| Formula | Case | Theory | Remark | Result |
|---|---|---|---|---|
| a-InGaZnO (In:Ga:Zn = 3:2:1) | O atom (bonded to 3 In; 2.72 Å from the defect) at an O vacancy holding one H (charge -1; as H on metal; the missing O was bonded to 4 In; nearest metals In at 1.9 Å, In at 2.1 Å, In at 2.4 Å, In at 2.9 Å and Ga at 3.5 Å) | LAK on r2SCAN geometries | such values missed their lab check; a learned potential made the glass; it may ionize in a larger cell; metals trap two of the electrons, and in HSE06 such forms are almost never as stable as charge +1 | C_Q(¹⁷O) 5.78 MHz |
| amorphous Ga-Zn oxide (Ga:Zn = 1:1) | O atom (bonded to 2 Ga and 1 Zn; 2.84 Å from the defect) at an O vacancy (charge 0; the missing O was bonded to 2 Ga and 1 Zn; nearest metals Ga at 1.5 Å, Ga at 1.6 Å, Zn at 2.3 Å, Zn at 3.3 Å and Ga at 3.6 Å) | HSE06 on r2SCAN geometries | such values missed their lab check; a learned potential made the glass | C_Q(¹⁷O) 4.17 MHz |
| a-InGaZnO (In:Ga:Zn = 2:1:1) | O atom (bonded to 2 In, 1 Ga and 1 Zn; 3.00 Å from the defect) at an O vacancy holding two H (charge +2; as one H on metal and a hydroxyl; the missing O was bonded to 1 In, 2 Ga and 1 Zn; nearest metals Ga at 1.7 Å, Zn at 2.0 Å, In at 2.2 Å, Ga at 2.9 Å and In at 3.8 Å) | r²SCAN | such values missed their lab check; a learned potential made the glass; the sign means little, as η is near 1 | C_Q(¹⁷O) -2.60 MHz; quadrupolar asymmetry 0.91 |
| a-InGaZnO (In:Ga:Zn = 2:3:1) | O atom (bonded to 2 Ga and 1 Zn at 1.82 to 1.94 Å), quenched structure 3, no defects | HSE06 on r2SCAN geometries | such values missed their lab check; a learned potential made the glass; the sign means little, as η is near 1 | C_Q(¹⁷O) -4.59 MHz |
| amorphous InGaO_x (In/Ga = 1/2) | O atom (bonded to 1 In and 2 Ga; 3.34 Å from the defect) at an O vacancy (charge +2; the missing O was bonded to 2 Ga; nearest metals Ga at 1.9 Å, Ga at 2.7 Å, Ga at 2.8 Å, In at 2.8 Å and Ga at 3.1 Å) | r²SCAN | such values missed their lab check; a learned potential made the glass; the sign means little, as η is near 1 | C_Q(¹⁷O) 4.07 MHz; quadrupolar asymmetry 0.98 |
| amorphous InZnO_x (In/Zn = 1/3) | O atom (bonded to 3 In and 1 Zn; 3.02 Å from the defect) at interstitial H (charge -1; as H on metal; nearest metals Zn at 1.7 Å, In at 1.9 Å, Zn at 2.2 Å, In at 2.5 Å and Zn at 2.9 Å) | LAK on r2SCAN geometries | such values missed their lab check; a learned potential made the glass; usually not the lowest form at this charge | C_Q(¹⁷O) 2.75 MHz |
| a-InGaZnO (In:Ga:Zn = 2:1:2) | O atom (neighbours In at 2.02 Å (which has 5 O), In at 2.16 Å (5 O), In at 2.24 Å (4 O); 3.88 Å from the defect) at an O vacancy holding one H (charge -1; as H on metal; the missing O was bonded to 3 In and 1 Ga; nearest metals Ga at 1.8 Å, In at 2.2 Å, In at 2.4 Å, In at 2.5 Å and Ga at 3.4 Å) | LAK on r2SCAN geometries | such values missed their lab check; a learned potential made the glass; it may ionize in a larger cell; metals trap two of the electrons, and in HSE06 such forms are almost never as stable as charge +1 | C_Q(¹⁷O) -2.51 MHz; quadrupolar asymmetry 0.72 |
| a-InGaZnO (In:Ga:Zn = 2:1:3) | O atom (bonded to 1 In and 3 Zn at 1.93 to 2.14 Å), quenched structure 5, no defects | HSE06 on r2SCAN geometries | such values missed their lab check; a learned potential made the glass | C_Q(¹⁷O) -1.58 MHz |